Computed values

near-interface Ge dangling bond (back bonds: 2 Ge, 1 O) in GeO₂ on Ge(001), 0.8 Å deep in Ge, measured from interface 1 by TASK (remark: one site in one model; one charge is only metastable; the same calculation in HSE06 failed its lab check on Si and SiC) -> transition level above valence band of Ge (+1/0) -0.28 eV